DFT results

| Crystal | Case | Functional | Remark | Change in ionisation energy from the bare film (from the bulk band edge, mean of both faces) [eV] |
|---|---|---|---|---|
| slab model of the monoclinic HfO2 (010) surface (P21/c, free-standing, 6 cation layers) | HF coverage of 2 per 26 Å² on each side | one-shot HSE06 on r2SCAN+rVV10 orbitals and geometries | not checked against measurements; sensitive to the arrangement of H | -0.71 |
| free-standing (101) slab of polar orthorhombic (Pca21) Hf0.5Zr0.5O2 with 8 cation layers | polar axis [001], Hf planes alternating with Zr planes, O → 2 F substitution at a coverage of 2 per 37 Å² on each surface | one-shot HSE06 on r2SCAN+rVV10 orbitals and geometries | not checked against measurements; it may have no barrier to the lower form; only metastable | 2.19 |
| a free-standing (110) film of 4 cation layers cut from tetragonal (P42/nmc) ZrO2 | indexed on a 3.6 × 3.6 × 5.2 Å cell, with 2 H2O taken up on each face per 26 Å² cell | one-shot HSE06 on r2SCAN+rVV10 orbitals and geometries | not checked against measurements; the bare film was held to its symmetry; sensitive to the arrangement of H | -2.20 |